| Crystal | System | Functional | Remark | Harmonic frequency [cm^-1] |
|---|---|---|---|---|
| α-cristobalite SiO2(101) with 4.9 single silanols per nm² | band of the O-H stretch of weakly hydrogen-bonded OH bonded to Si (the 2nd highest in wavenumber of 3 such; one mode per cell) at the reacting site after the step Hf-O-H* + HfCl4 → Hf-O-HfCl3* + HCl (earlier: HfCl4 binds at O-H and loses Cl as HCl, then H2O replaces the grafted group's Cl with OH, releasing HCl (three times)), 1.6 nm² cell | DFT-PBEsol | such values missed their lab check in r2SCAN+rVV10; the product may have lower forms | 3548 |